First-principles data

| formula | space group | system | method | result |
|---|---|---|---|---|
| BeSnN2 | Pna21 | - | r2SCAN+rVV10 | volume 10.9 Å³ per atom |
| Al3Sn2F17 | Cm | - | r²SCAN | density 3.66 g/cm³; energy above competing phases 47 meV/atom; cohesive energy 4.72 eV/atom |
| Zn2Sr2SiN4 | #14 | - | r²SCAN | volume 14.0 Å³ per atom |
| MgZrCu4 | F-43m | (100) surface | r²SCAN | surface energy 1.76 J/m² |
| AuV2Ge | #75 | - | r²SCAN | energy of formation -0.23 eV per atom |
| Ru5CoMn2 | #25 | - | r²SCAN | energy of formation 0.05 eV per atom |
| Rh2Co3Fe3 | #8 | - | r²SCAN | net moment 2.10 μB per atom |
| GeSi2Te5 | #12 | - | r2SCAN+rVV10 | net moment 0.00 μB per atom |
| HfMnO3 | #161 | - | r2SCAN+U | density 7.76 g/cm³; energy above competing phases 15 meV/atom |
| ScCuO | #166 | - | r²SCAN | theoretical band gap 0.00 eV |
| SnMgN2 | #166 | - | r2SCAN, harmonic | lowest optical phonon at Γ (negative if imaginary) by r2SCAN 192 cm⁻¹; highest phonon at Γ without the LO shift by r2SCAN 611 cm⁻¹; lowest phonon among the waves that double the cell (negative if imaginary) by r2SCAN 89 cm⁻¹; most imaginary phonon (negative, or 0 if there is none) by r2SCAN 0 cm⁻¹; top of the phonon spectrum by r2SCAN 667 cm⁻¹; mean phonon frequency by r2SCAN 361 cm⁻¹ |
| In5Fe6MnO18 | #58 | - | r2SCAN+U+rVV10 | energy of formation -1.80 eV per atom |